Task: estimate the r²SCAN+rVV10 result for KWOF2 (space group I2_12_12_1).
Answer: net magnetization 0.00 μ_B/atom

Q: What does HSE06 give for Sr2HfSiO6 (space group Fm-3m)?
A: The calculated minimum direct band gap is 5.99 eV.

Task: estimate the r²SCAN+rVV10 result for Na3LuBr6 (space group P2_1/c).
Answer: net magnetization 0.00 μ_B/atom

Q: What does r2SCAN give for copper(I) hexafluorophosphate (space group R-3)?
A: The net magnetization is 0.00 μ_B/atom.

Q: What does PBE give for ZrWB2 (space group Amm2)?
A: The average volume per atom is 11.8 A^3/atom.

Q: What does r²SCAN+U+rVV10 give for NaFe2O4 (space group P-1)?
A: The site magnetic moment (max.) is 3.98 μB, the saturation magnetisation μ_0M_s is 0.00 T and the energy change from FM to the most stable non-FM ordering is -67 meV per magnetic atom.

Task: estimate the optB86b-vdW result for KTlF4 (space group I4_1/amd).
Answer: net magnetization 0.00 μ_B/atom

Task: estimate the HSE06 result for Ba2Pt (space group R-3m) (no spin).
Answer: calculated E_g 0.00 eV

Q: What does PBE give for CsFeS2 (space group I-4m2)?
A: The ΔE_f is -0.72 eV/atom.

Q: What does HSE06 give for RbKTe2 (space group P-62m)?
A: The calculated minimum direct band gap is 1.72 eV.

Task: estimate the vdW-DF-cx result for BaGe2Br6 (space group R3).
Answer: calculated minimum direct band gap 1.62 eV

Task: estimate the r2SCAN result for Cs2LiScBr6 (space group Fm-3m).
Answer: average volume per atom 32.1 A^3/atom